compound  symmetry  system  method  remark  isotropic hyperfine parameter a for ²⁷Al [MHz]  axial part b of the aluminum-27 hyperfine interaction (A∥ = A<sub>iso</sub> + 2b) [MHz]
alpha-aluminum(III) oxide  R-3c, no. 167  Ta in an interstitial position, charge +2, spin 1/2, about Ci symmetry, nucleus: Al with 6 O at 1.77 to 2.22 Å, 2.33 Å from the atom with the most spin, mean of 2 alike  DD-PBE0 on HSE06 geometries  this charge is never the stable one; the isotropic part lacks core polarization  -25.5  -0.69
aluminium nitride (AlN)  -  Zn–C complex (Zn<sub>Al</sub>–C<sub>N</sub>), charge -1, spin 1/2, about C3v symmetry, nucleus: Al with 3 N at 1.89 to 1.92 Å and 1 C at 1.91 Å, 1.91 Å from the atom with the most spin, mean of 3 alike  HSE  the isotropic part lacks core polarization  -25.8  1.87